trigonal Cd2SeTe in #156, under +4.5% shear between [0001] and [11-20] by Stillinger-Weber (force field) => energy relative to the unstrained cell 4.368 meV/atom, shear stress 1.015 GPa
tetragonal Al2GeS in #122, under 6 GPa by r2SCAN meta-GGA => mean electron effective mass 0.29 electron masses
AuCuBi2O2S2 in P-4m2 by GW (G₀W₀@r²SCAN) => onset of strong absorption (10 per μm) 1.808 eV, reflectance at 589 nm 35.10 %, refractive index at 589 nm 3.739, extinction coefficient at 589 nm 0.767, refractive index at 193 nm 2.279, extinction coefficient at 193 nm 2.123
rhombohedral Ga2TeS in #160 by GW (G₀W₀@r²SCAN) => computed smallest direct gap 1.640 eV
rhombohedral GaIn3TeSe3 in #160, -0.8% strain applied along the [11-20] axis by PBEsol+D3(BJ) => computed band gap 0.18 eV
trigonal CrTaTi4Si4 in #156 by HSE06 hybrid DFT => density of states within about 0.2 eV of the Fermi level 0.229 states/eV per atom, spin polarisation near the Fermi level 26.93 %, largest spin moment on one atom 3.469 μB
tetragonal HgZrMg in #129 by PET-MAD-S 1.6 (machine-learned potential) (remark: doubtful: it relaxed to a cell whose proportions differ from the given one's by over 8%; without LO-TO splitting) => highest zone-center phonon frequency 230 cm⁻¹
monoclinic K2CN2 in #12 by HSE06 hybrid DFT (remark: doubtful) => hole mass (harmonic mean over directions) 3.020 m_e